Computed values

BaMo<sub>3</sub>Te<sub>3</sub> (12-30) surface (P6<sub>3</sub>/m, No. 176)
functional: r2SCAN+rVV10
remark: perhaps lowered by a distortion
surface energy: 0.57 J m⁻²

As<sub>5</sub>Re<sub>4</sub>S<sub>4</sub> (511) surface (F-43m, No. 216)
functional: r2SCAN+rVV10
surface energy: 1.15 J m⁻²

ordered Ba<sub>0.5</sub>Ca<sub>0.5</sub>TiO<sub>3</sub> (102) surface (Amm2, No. 38)
functional: r2SCAN+rVV10
surface energy: 1.48 J m⁻²

Mg4TeSe3 (R-3m), (01-15) surface
functional: r2SCAN meta-GGA
surface energy: 0.38 J m⁻²

La2MgNi2 (P4/mbm), (110) surface, no spin
functional: r2SCAN meta-GGA
surface energy: 0.99 J m⁻²

Cd<sub>2</sub>InSb<sub>5</sub> (10-1) surface (C2/m, No. 12)
functional: r2SCAN+rVV10
surface energy: 0.41 J m⁻²

C14 Ni<sub>3</sub>SiTi<sub>2</sub> (10-11) surface, NSP calculation
functional: DFT (PBEsol)
surface energy: 2.51 J m⁻²

BNbPd (010) surface (Cmcm, No. 63)
functional: r2SCAN meta-GGA
surface energy: 2.04 J m⁻²

BaCuLaTe<sub>3</sub> (001) surface (Pnma, No. 62)
functional: r2SCAN+rVV10
surface energy: 0.55 J m⁻²

ordered BeSn<sub>0.5</sub>Ge<sub>0.5</sub>P<sub>2</sub> (211) surface (I-4, No. 82)
functional: r2SCAN+rVV10
remark: may be polar
surface energy: 1.31 J m⁻²

ScPdGa (Pnma), (100) surface
functional: r2SCAN meta-GGA
surface energy: 1.47 J m⁻²

Mg2CdZnO4 (I-42m), (103) surface
functional: r2SCAN meta-GGA
surface energy: 1.51 J m⁻²

Mg<sub>2</sub>Mn<sub>2</sub>Nb<sub>2</sub>O<sub>9</sub> (0001) surface (P-3c1, No. 165)
functional: r2SCAN meta-GGA
surface energy: 0.95 J m⁻²

Nb<sub>3</sub>NiSi<sub>3</sub> (113) surface (C2/m, No. 12), NSP calculation
functional: r2SCAN meta-GGA
surface energy: 1.98 J m⁻²

GaMg<sub>4</sub>Pd (332) surface (I422, No. 97)
functional: r2SCAN meta-GGA
surface energy: 0.95 J m⁻²

Ga<sub>2</sub>O<sub>6</sub>Sr<sub>3</sub> (101) surface (P1, No. 1)
functional: r2SCAN+rVV10
surface energy: 1.15 J m⁻²